rhombohedral germanium telluride, (0001) plane strained biaxially by +1.5% / PBE0@PBE / calculated smallest direct gap 1.540 eV